Compound & Space group & Functional & Result \\
\hline
Mg30NiTiO32 & P4/mmm & r2SCAN+U & avg. Bader vol. (Mg) 4.5 Å^3; avg. Bader vol. (Ni) 10.7 Å^3; avg. Bader vol. (Ti) 7.8 Å^3; avg. Bader vol. (O) 14.0 Å^3 \\
hexagonal Ga$_6$ScY & P$\bar{6}$m2, No. 187 & r²SCAN & avg. Bader vol. (Y) 15.6 Å^3; avg. Bader vol. (Sc) 12.3 Å^3; avg. Bader vol. (Ga) 19.6 Å^3 \\